According to r2SCAN, Si: silicon with 3 Ag and 1 H added, structure 93b381 has an energy relative to the initial configuration of -0.58 eV.
According to PBEsol, GaInP₂/Ga₄PAs₃ (cation first, ε = +2.25% in Ga₄PAs₃) has an absolute value of the barrier strain of 1.28 %.